crystal & system & theory & remark & enthalpy relative to the separated reactants at 298 K [kJ/mol] \\
\hline
post-reaction complex of the ligand exchange SnCl4 + AlI3 → SnCl3I + AlClI2 in the gas phase & singlet & PBE0-D3(BJ)//ωB97X-D3(BJ) & not checked against measurements & -76.6 \\
reactant complex of the gas-phase reaction Hf(CH3O)3Cp + SiH3OH → Hf(OSiH3)(CH3O)2Cp + CH3OH & singlet; second reactant: a molecular model of a lone silanol, in its smallest model; surface modeled: silica & r2SCAN-D4//ωB97X-D3(BJ) & not checked against measurements & -49.6 \\
reactant-side complex in the gas-phase protolytic ligand exchange TaCl5 + HN(CH3)2 → Ta(N(CH3)2)Cl4 + HCl & singlet & PBE0-D3(BJ)//ωB97X-D3(BJ) & not checked against measurements & -123.7 \\
intermediate of the gas-phase ligand exchange Ir(MeCp)(cod) + AlH3 → IrH(cod) + AlH2(MeCp) & singlet, with both the old and the new bonds; cod: 1,5-cyclooctadiene & ωB97M-V//ωB97X-D3(BJ) & not checked against measurements & -66.8 \\
prereactive complex in the gas-phase abstraction reaction of NbBr5 with CH3 forming NbBr4 and CH3Br & doublet & ωB97M-V//ωB97X-D3(BJ) & not checked against measurements & -22.5 \\
post-reaction complex of the ligand exchange Ir(CH2CHCH2)(CO)3 + SiH2Cl2 → IrCl(CO)3 + SiH2ClCH2CHCH2 in the gas phase & singlet & ωB97M-V//ωB97X-D3(BJ) & not checked against measurements & -19.2 \\
reactant complex of the gas-phase abstraction Ru(C6H6)(chd) + NH2 → Ru(cyclo[CH2CHCHCHCHCH])(C6H6) + NH3 & doublet; chd: 1,3-cyclohexadiene & PW6B95-D3(BJ)//ωB97X-D3(BJ) & not checked against measurements & -11.4 \\
the product complex of the gas-phase ligand exchange RhF6 + AlCl3 → RhClF5 + AlCl2F & quartet & PBE0-D3(BJ)//ωB97X-D3(BJ) & not checked against measurements & -258.7 \\
pre-reaction complex of the gas-phase oxidative addition RhCl3 + HCl → RhHCl4 & singlet & PBE0-D3(BJ)//ωB97X-D3(BJ) & not checked against measurements; a ground state's spin is unsure & -47.3 \\
the reactant complex of the gas-phase abstraction Ru(EtCp)2 + H → Ru(cyclo[C(CHCH3)CHCHCHCH])(EtCp) + H2 & doublet & r2SCAN-D4//ωB97X-D3(BJ) & not checked against measurements & -2.2 \\
reactant complex (RC) of the protolysis SnCl2(g) + N2H4(g) → Sn(NH2NH)Cl(g) + HCl(g) & singlet & r2SCAN-D4//ωB97X-D3(BJ) & not checked against measurements & -105.7 \\
the reactant complex of the gas-phase ligand exchange InF3 + SiH2Cl2 → InClF2 + SiH2ClF & singlet & PBE0-D3(BJ)//ωB97X-D3(BJ) & not checked against measurements & -56.8 \\